Calculated properties

We ran PBE0+D3(BJ)-ATM on PtZrSi (Pnma, No. 62) ((001) in-plane biaxial strain of -1.5%) and found that its calculated band gap is 0.0 eV. We ran PBEsol+U on Ti₂LaKO₆ (P4/mmm, No. 123) and found that its calculated band gap is 2.2 eV. When Ba₃SiS (P3m1, No. 156) (at 2 GPa) is calculated with HSEsol, the calculated band gap is 0.8 eV. We ran DFT (LDA) on SnPb₄SeTe₄ (R3m, No. 160) and found that its calculated band gap is 0.3 eV. We ran GFN1-xTB (tight binding) on GeSi11 (P-4m2) (+3.6% biaxial strain in the (001) plane, other dimensions held) and found that its calculated band gap is 0.4 eV. When Zn₃YPAs₂ (P6̄m2, No. 187) ((112̄0) in-plane biaxial strain of +2.25%) is calculated with HSE06@PBE, the calculated band gap is 1.2 eV. Experiment gives GeS2 (phase not stated) a band gap of 3.4 eV. We ran DFT (LDA) on tetragonal GeS2 (I-42d) and found that its calculated band gap is 2.1 eV. We ran DFT-HSE06 on TiZr₂HfO₈ (Pm, No. 6) (under +2.4% shear between [010] and [100]) and found that its calculated band gap is 3.9 eV. We ran DFT-PBEsol on Zr₃Si₃N₈ (Pm, No. 6) and found that its calculated band gap is 1.9 eV. We ran DFT (LDA) on Mo₂WNbSe₈ (P3m1, No. 156) (at 2 GPa) and found that its calculated band gap is 0.0 eV. We ran HSE06@PBE on Ga₃InSe₄ (P3m1, No. 156) and found that its calculated band gap is 1.4 eV. When Ru₂WTi (P4/mmm, No. 123) is calculated with SCAN, the calculated band gap is 0.0 eV. We ran GW (G0W0@PBE) on SnZrSe₄ (P3̄m1, No. 164) and found that its calculated band gap is 0.9 eV. In the lab, unstrained SiC (6H, P63mc) shows a band gap of 2.9 eV (300 K, indirect). When moissanite-6H (carborundum) ((0001) in-plane biaxial strain of +1%) is calculated with HSE06@PBE, the calculated band gap is 2.9 eV. When Pb₃In (Fm3̄m, No. 225) is calculated with LAK, the calculated band gap is 0.0 eV. We ran HSEsol on Sn3SiO8 (Pmmm) (+2% biaxial strain in the (010) plane, other dimensions held) and found that its calculated band gap is 2.0 eV.